DFT results

At the DFT (r2SCAN) level, Ir₃Si deposited on amorphous HfO₂ (remark: a learned potential made the glass) shows a work function Φ of the detached electrode of 4.99 eV and a work of adhesion W_ad for rigid separation of 1.86 J m-2.
At the DFT (r2SCAN) level, Pb on amorphous HfO2 (remark: a learned potential made the glass) shows a work function Φ of the detached electrode of 3.85 eV and a work of adhesion W_ad for rigid separation of 0.238 J m-2.
According to DFT (r2SCAN), RuTa deposited on amorphous HfO₂ (remark: a learned potential made the glass) has a work function Φ of the detached electrode of 4.11 eV and a work of adhesion W_ad for rigid separation of 3.19 J m-2.
According to DFT (r2SCAN), CoTi on amorphous HfO2 (remark: a learned potential made the glass) has a work function Φ of the detached electrode of 3.50 eV and a work of adhesion W_ad for rigid separation of 3.46 J m-2.
At the DFT (r2SCAN) level, Sb₃Pb deposited on amorphous Al₂O₃ (remark: a learned potential made the glass) shows a work function Φ of the detached electrode of 4.02 eV and a work of adhesion W_ad for rigid separation of 0.355 J m-2.
According to DFT (r2SCAN), Bi on amorphous HfO2 (remark: a learned potential made the glass) has a work function Φ of the detached electrode of 4.11 eV and a work of adhesion W_ad for rigid separation of 0.226 J m-2.
At the DFT (r2SCAN) level, PbPd deposited on amorphous ZrO₂ (remark: a learned potential made the glass) shows a work function Φ of the detached electrode of 3.94 eV and a work of adhesion W_ad for rigid separation of 0.204 J m-2.
At the DFT (r2SCAN) level, Os3Sr on amorphous ZrO2 (remark: a learned potential made the glass) shows a work function Φ of the detached electrode of 2.63 eV and a work of adhesion W_ad for rigid separation of 2.40 J m-2.
At the DFT (r2SCAN) level, Mo₃Ir deposited on amorphous HfSiO₄ (remark: a learned potential made the glass) shows a work function Φ of the detached electrode of 4.07 eV and a work of adhesion W_ad for rigid separation of 1.61 J m-2.
At the DFT (r2SCAN) level, Ga₃Ti deposited on amorphous Al₂O₃ (remark: a learned potential made the glass) shows a work function Φ of the detached electrode of 4.22 eV and a work of adhesion W_ad for rigid separation of 0.901 J m-2.
At the DFT (r2SCAN) level, Ba₃Ni deposited on amorphous HfO₂ (remark: a learned potential made the glass) shows a work function Φ of the detached electrode of 2.33 eV.
At the DFT (r2SCAN) level, Ni3Cu on amorphous Al2O3 (remark: a learned potential made the glass) shows a work function Φ of the detached electrode of 4.36 eV and a work of adhesion W_ad for rigid separation of 1.45 J m-2.
At the DFT (r2SCAN) level, Ir₃Mg deposited on amorphous HfO₂ (remark: a learned potential made the glass) shows a work function Φ of the detached electrode of 3.55 eV and a work of adhesion W_ad for rigid separation of 2.98 J m-2.
At the DFT (r2SCAN) level, HfLu deposited on amorphous Al₂O₃ (remark: a learned potential made the glass) shows a work function Φ of the detached electrode of 3.08 eV and a work of adhesion W_ad for rigid separation of 4.12 J m-2.
According to DFT (r2SCAN), Pt3Ti on amorphous Al2O3 (remark: a learned potential made the glass) has a work function Φ of the detached electrode of 4.55 eV and a work of adhesion W_ad for rigid separation of 1.81 J m-2.
According to DFT (r2SCAN), Hf₃Cr deposited on amorphous HfSiO₄ (remark: a learned potential made the glass) has a work function Φ of the detached electrode of 3.46 eV and a work of adhesion W_ad for rigid separation of 2.56 J m-2.
According to DFT (r2SCAN), Ni₃Bi deposited on amorphous HfO₂ (remark: a learned potential made the glass) has a work function Φ of the detached electrode of 4.03 eV and a work of adhesion W_ad for rigid separation of 0.346 J m-2.
According to DFT (r2SCAN), PtSn deposited on amorphous HfO₂ (remark: a learned potential made the glass) has a work function Φ of the detached electrode of 4.34 eV and a work of adhesion W_ad for rigid separation of 0.583 J m-2.
According to DFT (r2SCAN), AlIr deposited on amorphous Al₂O₃ (remark: a learned potential made the glass) has a work function Φ of the detached electrode of 4.27 eV and a work of adhesion W_ad for rigid separation of 2.02 J m-2.
According to DFT (r2SCAN), Hf3Sc on amorphous ZrO2 (remark: a learned potential made the glass) has a work function Φ of the detached electrode of 3.35 eV and a work of adhesion W_ad for rigid separation of 4.76 J m-2.
At the DFT (r2SCAN) level, Re₃Pb deposited on amorphous ZrO₂ (remark: a learned potential made the glass) shows a work function Φ of the detached electrode of 4.21 eV and a work of adhesion W_ad for rigid separation of 0.326 J m-2.
At the DFT (r2SCAN) level, Mg₃Nb deposited on amorphous HfO₂ (remark: a learned potential made the glass) shows a work function Φ of the detached electrode of 3.40 eV.
According to DFT (r2SCAN), W₃Mg deposited on amorphous Al₂O₃ (remark: a learned potential made the glass) has a work function Φ of the detached electrode of 3.47 eV and a work of adhesion W_ad for rigid separation of 1.99 J m-2.
According to DFT (r2SCAN), CrHf deposited on amorphous ZrO₂ (remark: a learned potential made the glass) has a work function Φ of the detached electrode of 3.64 eV and a work of adhesion W_ad for rigid separation of 3.77 J m-2.